PBE gives In3P2As (Pm) (remark: doubtful: the gap is so narrow that the bands may be inverted) an average electron effective mass of 0.02 m_0.